{"compound": "PrCu3Ru4O12", "space_group": "#204", "method": "r2SCAN+U", "bare intraband plasma frequency ħω_p [eV]": 2.05, "energy of the lowest-lying plasmon [eV]": 12.05, "α_s (opaque sample) [%]": 68, "visible transmittance T_vis at a film thickness of 10 nm [%]": 64, "average interband ε₂ between 800 and 2500 nm": 8.4}
{"compound": "Ca3Pd3Zn", "space_group": "#63", "method": "r2SCAN meta-GGA", "bare intraband plasma frequency ħω_p [eV]": 3.76, "minimum unscreened plasma energy over polarizations [eV]": 3.40, "energy of the lowest-lying plasmon [eV]": 9.47, "localised surface plasmon Q factor (−ε_1/ε_2) for 633 nm light": 0.72, "α_s (opaque sample) [%]": 37, "visible transmittance T_vis at a film thickness of 10 nm [%]": 45}
{"compound": "Sr2InBi4", "space_group": "#139", "method": "r2SCAN+rVV10", "bare intraband plasma frequency ħω_p [eV]": 5.77, "minimum unscreened plasma energy over polarizations [eV]": 2.54, "energy of the lowest-lying plasmon [eV]": 11.21, "localised surface plasmon Q factor (−ε_1/ε_2) for 633 nm light": 1.0, "α_s (opaque sample) [%]": 27, "visible transmittance T_vis at a film thickness of 10 nm [%]": 35}
{"compound": "MgCo4Al8", "space_group": "#139", "method": "r2SCAN meta-GGA", "bare intraband plasma frequency ħω_p [eV]": 3.52, "energy of the lowest-lying plasmon [eV]": 18.41, "localised surface plasmon Q factor (−ε_1/ε_2) for 633 nm light": 0.11, "α_s (opaque sample) [%]": 42, "visible transmittance T_vis at a film thickness of 10 nm [%]": 38, "average interband ε₂ between 800 and 2500 nm": 43}
{"compound": "BaSr2Au4", "space_group": "#71", "method": "r2SCAN meta-GGA", "bare intraband plasma frequency ħω_p [eV]": 3.60, "minimum unscreened plasma energy over polarizations [eV]": 3.22, "energy of the lowest-lying plasmon [eV]": 7.43, "localised surface plasmon Q factor (−ε_1/ε_2) for 633 nm light": 0.17, "α_s (opaque sample) [%]": 49, "visible transmittance T_vis at a film thickness of 10 nm [%]": 36}
{"compound": "Ti8In", "space_group": "I4/mmm", "method": "r2SCAN meta-GGA", "bare intraband plasma frequency ħω_p [eV]": 2.15, "minimum unscreened plasma energy over polarizations [eV]": 2.01, "energy of the lowest-lying plasmon [eV]": 16.86, "localised surface plasmon Q factor (−ε_1/ε_2) for 633 nm light": 0.12, "α_s (opaque sample) [%]": 41, "visible transmittance T_vis at a film thickness of 10 nm [%]": 22}
{"compound": "Ba2Cu4Zn5", "space_group": "#12", "method": "r2SCAN meta-GGA", "bare intraband plasma frequency ħω_p [eV]": 3.48, "minimum unscreened plasma energy over polarizations [eV]": 3.32, "energy of the lowest-lying plasmon [eV]": 10.30, "localised surface plasmon Q factor (−ε_1/ε_2) for 633 nm light": 0.88, "α_s (opaque sample) [%]": 31, "visible transmittance T_vis at a film thickness of 10 nm [%]": 33}
{"compound": "Pd3PtZn", "space_group": "#15", "method": "r2SCAN meta-GGA", "bare intraband plasma frequency ħω_p [eV]": 3.30, "minimum unscreened plasma energy over polarizations [eV]": 2.72, "localised surface plasmon Q factor (−ε_1/ε_2) for 633 nm light": 0.55, "α_s (opaque sample) [%]": 32, "visible transmittance T_vis at a film thickness of 10 nm [%]": 21, "hyperbolic spectral bandwidth Δ(ħω) [eV]": 0.00}
{"compound": "Ti5Ge2Sb", "space_group": "#140", "method": "r2SCAN meta-GGA", "bare intraband plasma frequency ħω_p [eV]": 2.48, "minimum unscreened plasma energy over polarizations [eV]": 2.32, "energy of the lowest-lying plasmon [eV]": 18.06, "α_s (opaque sample) [%]": 48, "visible transmittance T_vis at a film thickness of 10 nm [%]": 28, "hyperbolic spectral bandwidth Δ(ħω) [eV]": 0.00}
{"compound": "PdAg5Au6", "space_group": "C2/m", "method": "r2SCAN meta-GGA", "bare intraband plasma frequency ħω_p [eV]": 7.54, "minimum unscreened plasma energy over polarizations [eV]": 6.92, "localised surface plasmon Q factor (−ε_1/ε_2) for 633 nm light": 1.8, "α_s (opaque sample) [%]": 22, "visible transmittance T_vis at a film thickness of 10 nm [%]": 49, "hyperbolic spectral bandwidth Δ(ħω) [eV]": 0.00}
{"compound": "Co2IrGa3", "space_group": "#123", "method": "r2SCAN meta-GGA", "bare intraband plasma frequency ħω_p [eV]": 4.52, "minimum unscreened plasma energy over polarizations [eV]": 3.37, "energy of the lowest-lying plasmon [eV]": 20.09, "α_s (opaque sample) [%]": 47, "visible transmittance T_vis at a film thickness of 10 nm [%]": 29, "hyperbolic spectral bandwidth Δ(ħω) [eV]": 0.00}
{"compound": "tetragonal Heusler Rh2FeSb", "method": "r2SCAN meta-GGA", "bare intraband plasma frequency ħω_p [eV]": 5.27, "minimum unscreened plasma energy over polarizations [eV]": 4.65, "α_s (opaque sample) [%]": 44, "visible transmittance T_vis at a film thickness of 10 nm [%]": 19, "average interband ε₂ between 800 and 2500 nm": 23}